formula & case & theory & remark & result \\
\hline
an O vacancy near the interface of HfO2/SiO2 on Si(001) & 1.6 Å into the amorphous SiO2 from interface 2, the first interface of SiO2 with HfO2, at a site bonded to 2 Si, Fermi level at the VBM of Si, against O2 molecules & r2SCAN & one site in one model; not checked against measurements & E_f (q = 0) 5.32 eV \\
OH-terminated amorphous SiO2 (4.1 OH nm⁻²) & reaction [CO2]H* + RuO4 → [CO2]ORuO2(OH)* at a full inhibitor layer of HCOOH (bound by HCOOH + OH* → CHO2* + H2O; 4.1 per nm²), less one molecule per cell,, 1.45 nm² slab cell, gas phase at 10 Pa & transition-state theory on HSE06-D3(BJ)//r2SCAN+rVV10 & not checked against measurements; one patch of a glass that a learned potential made; the reference layer relaxed to a lower form; the slab has a lower form; with estimated vibrations & log10 of the net rate per site in s⁻¹ at 150 °C, ignoring competing reactions -1.2; log10 of the net rate per site in s⁻¹ at 250 °C, ignoring competing reactions -0.9; log10 of the net rate per site in s⁻¹ at 350 °C, ignoring competing reactions -0.7 \\